Calculations on the reaction F* + Hf(NMe2)4 → NMe2* + HfF(NMe2)3 (Hf(NMe2)4 = tetrakis(dimethylamido)hafnium) on a-Si3N4 with 4.3 F/nm² and 4.3 NH/nm² (surface cell area 1.16 nm²) with r2SCAN+rVV10 (remark: this method missed its lab check on barriers; its edge-sharing tetrahedra may be unusually reactive; one patch of a glass that a learned potential made; the slab has a lower form) yield an energy barrier with respect to the adsorbed state of 1.04 eV and an energy of the transition state with respect to the separated reactants of -0.35 eV.